First-principles data

FeBr$_{2}$, nanosheet, biaxial in-plane strain ε = +4% by MACE-MPA-0 (machine-learned potential) → energy relative to the unstrained cell 15.94 meV/atom, mean in-plane stress, positive in tension 1.427 N/m
Ba2SnTiO6 (space group P4/mmm), -0.8% biaxial strain in the (001) plane by PET-OMAD-S (machine-learned potential) → energy relative to the unstrained cell 1.730 meV/atom, mean in-plane stress, positive in tension -2.648 GPa
InGaSeTe (space group P3m1), strained +1.5% in shear between [0001] and [11$\bar{2}$0] by PET-OMat-S+D3(BJ) (machine-learned potential) → energy relative to the unstrained cell 0.160 meV/atom, shear stress 0.130 GPa
Cd$_{3}$SSe$_{2}$ (space group Cm), -0.5% uniaxial deformation along [001] by Stillinger-Weber (force field) → energy relative to the unstrained cell 0.206 meV/atom, uniaxial stress, positive in tension -0.515 GPa
K$_{2}$SiF$_{6}$ (space group Fm$\bar{3}$m), biaxial ε$_{∥}$ = +0.5%, (111) plane by PET-MAD-S 1.6+D3(BJ) (machine-learned potential) → energy relative to the unstrained cell 0.079 meV/atom, mean in-plane stress, positive in tension 0.220 GPa
Ga4SbAs2P (space group P-42m), +3% biaxial strain in the (001) plane by PET-OMAD-S (machine-learned potential) → energy relative to the unstrained cell 11.70 meV/atom, mean in-plane stress, positive in tension 2.555 GPa
RuCuAl (space group F-43m), +3% biaxial strain in the (111) plane, other dimensions held by PET-MAD-S 1.6 (machine-learned potential) → energy relative to the unstrained cell 24.12 meV/atom, mean in-plane stress, positive in tension 8.127 GPa
Nb$_{5}$N$_{6}$ (space group P6$_{3}$/mcm), biaxial ε$_{∥}$ = -2%, (11$\bar{2}$0) plane by DFT-PBEsol → energy relative to the unstrained cell 16.91 meV/atom, mean in-plane stress, positive in tension -12.47 GPa
Nb$_{2}$CS$_{2}$, nanosheet, uniaxial ε = +3% along the shortest lattice translation by PET-OMat-S (machine-learned potential) → energy relative to the unstrained cell 9.180 meV/atom, uniaxial stress, positive in tension 5.129 N/m
RbNiCl3 (space group P63/mmc), +2% uniaxial strain along [0001] by PET-OMat-S+D3(BJ) (machine-learned potential) → energy relative to the unstrained cell 1.618 meV/atom, uniaxial stress, positive in tension 1.072 GPa
SrTiO$_{3}$ (space group P6$_{3}$/mmc), ε$_{biax}$ = +3.6% in the (0001) plane, all other strains zero by PET-OMAD-S (machine-learned potential) → energy relative to the unstrained cell 32.10 meV/atom, mean in-plane stress, positive in tension 10.90 GPa
Fe$_{2}$Co$_{3}$Pt$_{3}$ (space group P4mm), +1% uniaxial deformation along [100] by PET-OMat-S (machine-learned potential) → energy relative to the unstrained cell 0.607 meV/atom, uniaxial stress, positive in tension 1.473 GPa
TaNbSb$_{2}$O$_{10}$ (space group Pm), biaxial ε$_{∥}$ = -1.5%, (100) plane by PET-OMAD-S (machine-learned potential) → energy relative to the unstrained cell 7.313 meV/atom, mean in-plane stress, positive in tension -5.452 GPa
ordered In$_{0.75}$Ga$_{0.25}$Sb (space group R3m), +1.5% uniaxial deformation along [0001] by PET-MAD-S 1.6 (machine-learned potential) → energy relative to the unstrained cell 1.685 meV/atom, uniaxial stress, positive in tension 1.092 GPa
SnPtS$_{4}$ (space group P2/m), biaxial ε$_{∥}$ = +0.5%, (100) plane by PBE+D3(BJ) → energy relative to the unstrained cell 0.541 meV/atom, mean in-plane stress, positive in tension 0.856 GPa
trigonal LiNbO$_{3}$, strained +4.5% in shear between [1$\bar{1}$00] and [0001] by PET-MAD-S 1.6 (machine-learned potential) → energy relative to the unstrained cell 3.867 meV/atom, shear stress 2.565 GPa
PtS$_{2}$ (space group P$\bar{3}$m1), -1.5% uniaxial deformation along [11$\bar{2}$0] by r2SCAN+rVV10 (remark: doubtful: it relaxed to a cell whose proportions differ from the given one's by over 8%) → energy relative to the unstrained cell 2.111 meV/atom, uniaxial stress, positive in tension -2.397 GPa
TiSi (space group Cmmm), biaxial ε$_{∥}$ = +1.5%, (001) plane by PET-OMAD-S (machine-learned potential) → energy relative to the unstrained cell 4.285 meV/atom, mean in-plane stress, positive in tension 3.182 GPa
Al2B3N5 (space group Cm), -4.5% biaxial strain in the (001) plane by PET-OMat-S (machine-learned potential) → energy relative to the unstrained cell 63.24 meV/atom, mean in-plane stress, positive in tension -27.60 GPa
C (space group Fd$\bar{3}$m), -3% uniaxial deformation along [001] by DFT-PBE → energy relative to the unstrained cell 17.14 meV/atom, uniaxial stress, positive in tension -31.33 GPa
ScBN$_{2}$ (space group Cm), biaxial ε$_{∥}$ = -2%, (001) plane by CHGNet 0.3.0 (machine-learned potential) → energy relative to the unstrained cell 8.068 meV/atom, mean in-plane stress, positive in tension -6.688 GPa
ordered Si$_{0.5}$Ge$_{0.5}$ (space group R$\bar{3}$m), biaxial ε$_{∥}$ = -1%, (11$\bar{2}$0) plane by DFT-PBE → energy relative to the unstrained cell 2.456 meV/atom, mean in-plane stress, positive in tension -1.777 GPa
TiO$_{2}$-II, ε$_{biax}$ = -1.5% in the (001) plane, all other strains zero by PET-OMAD-S (machine-learned potential) → energy relative to the unstrained cell 7.148 meV/atom, mean in-plane stress, positive in tension -7.810 GPa
SnSi$_{5}$Ge$_{6}$ (space group P3m1), biaxial ε$_{∥}$ = -3%, (0001) plane by SevenNet-l3i5 (machine-learned potential) → energy relative to the unstrained cell 17.95 meV/atom, mean in-plane stress, positive in tension -4.205 GPa